Compound & Symmetry & Theory & Energy relative to the zinc blende structure [meV/atom] \\
\hline
SiGe & P-6m2 & GFN1-xTB (tight binding) & 6.90 \\